At the SevenNet-l3i5 (machine-learned potential) level, cubic tungstic oxide (under uniaxial strain of -1.5% in the [001] direction) (remark: without LO-TO splitting) shows a top optical phonon of 657 cm⁻¹.
According to PET-OMat-S (machine-learned potential), BiRbTe₂ [P6₃/mmc, hexagonal] has a volume of 40 Å³ per atom.
According to PBE+U, MnCa₂Ge₂O₈ [P4bm, tetragonal] has a lattice constant a of 8.498 Å and a lattice constant c of 5.128 Å.
At the DFT-PBEsol level, Hg₃Cd₂MgSe₆ [P3m1, trigonal] (under uniaxial strain of +3% in the [11̄00] direction) shows a lattice constant a of 4.396 Å, a lattice constant c of 20.86 Å, a density of 6.451 g/cm³, a mean distance to the nearest neighbour of 2.633 Å, a shortest distance from Se to its first shell of neighbours of 2.584 Å and a longest distance from Se to its first shell of neighbours of 2.672 Å.
At the DFT-r2SCAN level, HfZrO4 [P-4m2] (+3% biaxial strain in the (100) plane) shows a lattice constant c of 5.372 Å, a density of 7.958 g/cm³, a mean distance to the nearest neighbour of 2.053 Å, a shortest distance from Zr to its first shell of neighbours of 2.038 Å, a longest distance from Zr to its first shell of neighbours of 2.092 Å and a strain normal to the (100) plane of -2.291 %.
At the MACE-MPA-0 (machine-learned potential) level, VTi₂HfO₈ [P2, monoclinic] (biaxially strained by -0.8% in the (010) plane) shows an energy relative to the unstrained cell of 1.417 meV/atom and a mean in-plane stress, positive in tension of -2.607 GPa.
At the PET-MAD-S 1.6 (machine-learned potential) level, Al₁₂MoWTi₂ [I4/mmm, tetragonal] (remark: without LO-TO splitting) shows a top optical phonon of 419 cm⁻¹.
At the WC level, ordered Ga₀.₇₅Al₀.₂₅P [P3m1, trigonal] (under uniaxial strain of -2% in the [0001] direction) shows a mean electron mass of 0.17 electron masses.